Computed values

When ilmenite-type MgSnO3 (space group R-3) is calculated with r2SCAN, the volumetric mass density is 5.62 g/cm3, the decomposition energy (negative if stable) is 9 meV/atom and the cohesive energy (E_coh) is 5.01 eV atom⁻¹. When HoSb (space group Fm-3m) is calculated with r2SCAN, the enthalpy of formation is -1.37 eV atom⁻¹. We ran PBEsol on SrAuIn (space group Pnma) and found that its enthalpy of formation is -0.67 eV atom⁻¹. When Y3CoO6 (space group Cmc21) is calculated with r²SCAN+rVV10 (remark: or more), the electron band mass is 50.00 m_e. We ran HSE06 on AgMgGaTe3 (space group C222_1) and found that its computed direct gap E_g^dir is 1.77 eV and its computed energy gap including spin-orbit interaction is 1.54 eV. When Tb3Mn2C6 (space group P6_3/m) is calculated with r2SCAN, the mean atomic volume is 13.0 Å^3/atom. When BiScSe3 (space group Pnma) is calculated with HSE06, the computed electronic band gap is 1.75 eV. We ran LDA on KAu2Cd3 (space group C2/m) and found that its shear modulus of elasticity is 8 GPa and its Young modulus is 22 GPa.